a Ga vacancy near the interface of HfO2 on GaAs(110), 3.3 Å into the GaAs from interface 2, the lower (110) face of GaAs against HfO2, at a site bonded to 4 As / TASK (remark: one site in one model; one charge is only metastable; the defect moves or rebonds away from this site; includes a wider rearrangement of the stack; not converged with the cell's size; the same calculation in HSE06 missed its lab check) / thermodynamic charge-state transition energy (+2/+1) from the valence band top of GaAs: -0.24 eV
O vacancy carrying 2 added H near the interface of an Al2O3 layer on Ga-terminated GaAs(001), 0.1 Å into the amorphous Al2O3 from interface 1, the upper cation-terminated (001) face of GaAs against Al2O3 / TASK (remark: one site in one model; includes a wider rearrangement of the stack; the same calculation in HSE06 missed its lab check) / thermodynamic charge-state transition energy (+2/0) from the valence band top of GaAs: 0.62 eV / thermodynamic charge-state transition energy (0/-2) from the valence band top of GaAs: 1.28 eV